DFT results

We ran r2SCAN+rVV10 on perovskite CaTiO3 with 1 Ca replaced by Zn in a supercell of 8 formula units (σ = 0, SG Pm, a_pc ≤ b_pc ≤ c_pc) (remark: not checked against measurements; the perovskite cell's tilts and polarity may come from its cation order) and found that its mean octahedron–anion–octahedron bond angle is 152.0 degrees and its largest deviation of α, β or γ from 90° is 1.3 degrees.
When RP-structured Ba5Ti4O13 (stress-free, space group Fmm2, the ideal Ruddlesden-Popper cell's axes a ≤ b) is calculated with r2SCAN+rVV10 (remark: not checked against measurements), the mean octahedron–anion–octahedron bond angle is 173.8 degrees and the largest deviation of α, β or γ from 90° is 0.2 degrees.